First-principles data

1. tetragonal SnNi₂Zr₂ in P4₂/mnm, No. 136: r2SCAN (remark: without LO-TO splitting) highest zone-center phonon frequency 252 cm⁻¹
2. rhombohedral CrGaF₆ in R3̄, No. 148: r²SCAN+U (remark: without LO-TO splitting) highest zone-center phonon frequency 657 cm⁻¹
3. Sr5CaSb4 in C2/m: r²SCAN+rVV10 (remark: has imaginary modes; without LO-TO splitting) highest zone-center phonon frequency 169 cm⁻¹
4. monoclinic Ag₂BaGeF₈ in P2/m, No. 10: r2SCAN (remark: without LO-TO splitting) highest zone-center phonon frequency 608 cm⁻¹
5. BaAg2GeS4 in I-42m: r2SCAN (remark: has imaginary modes; without LO-TO splitting) highest zone-center phonon frequency 389 cm⁻¹
6. Nb(S2)(P2S6) in Cmce: r²SCAN+rVV10 (remark: without LO-TO splitting) highest zone-center phonon frequency 638 cm⁻¹
7. orthorhombic Cs₃AsO₄ in Pnma, No. 62: r2SCAN (remark: without LO-TO splitting) highest zone-center phonon frequency 798 cm⁻¹
8. trigonal TiAl₂Sr₃O₉ in P3̄m1, No. 164: r2SCAN (remark: without LO-TO splitting) highest zone-center phonon frequency 759 cm⁻¹